First-principles data

compound  symmetry  case  method  result
2H-BaNiO3  P63/mmc  -  HSE06  net spin moment 0.00 Bohr magnetons per atom
Sc2O3  R-3c  temperature: 900, bands: hse06, carriers: electrons, doping: 19  strained cells' levels (r²SCAN, without spin-orbit coupling)  conduction-band deformation potential 0.7 eV
RbSc2TaO6  R-3  -  PBE0  computed energy band gap 6.76 eV
HgGa2Ge2Si4Se2  P-3m1  -  r²SCAN+rVV10  modulus of elasticity in shear 25 GPa; modulus of elasticity in tension 63 GPa
CaAgBi  P63mc  -  r²SCAN+rVV10  net spin moment 0.00 Bohr magnetons per atom
Sb4Te5(0001) surface  P-3m1  -  r²SCAN+rVV10  work function 4.52 eV
BaRe2Os4B2  I4/mmm  -  BEEF-vdW  net spin moment 0.00 Bohr magnetons per atom
calcium orthostannate (Ca2SnO4)  Pbam  -  r2SCAN  modulus of elasticity in shear 71 GPa; modulus of elasticity in tension 181 GPa
phosphorus oxynitride (PON)  R32  -  r2SCAN  computed minimum vertical gap between the valence and conduction bands 5.99 eV
RaCu2O4  Fmmm  -  r²SCAN+U  computed minimum vertical gap between the valence and conduction bands 1.59 eV
Sn3RuS4  P63mc  -  r2SCAN  average volume per atom 25.5 Å³/atom
orthorhombic hafnium molybdate  -  -  r²SCAN+rVV10  net spin moment 0.00 Bohr magnetons per atom
Cu2MnSnO4  P2/m  -  r2SCAN  maximum atomic magnetic moment μ_max 4.21 Bohr magnetons; Js 0.00 T; magnetic energy difference ΔE = E_other − EFM (lowest-energy other order) -10 meV per magnetic atom
LiCuFeSnS4  Pc  -  r2SCAN  average volume per atom 20.6 Å³/atom
ScZr2  R-3m  -  r2SCAN  theoretical density 5.27 g/cm3; E_compound − E_competing phases 62 meV atom⁻¹; cohesive energy of the solid 5.09 eV atom⁻¹; D(EF) 1.19 per eV per atom
TiNb2B  Cmcm  -  r2SCAN  theoretical density 7.04 g/cm3; cohesive energy of the solid 6.32 eV atom⁻¹; D(EF) 0.974 per eV per atom